First-principles data

Crystal & Space group & System & Method & Remark & Ionization energy [eV] \\
\hline
Sb2SeTe2 & #160 & 2D slab, thickness 1 layer & DFT (LDA) & doubtful & 5.16 \\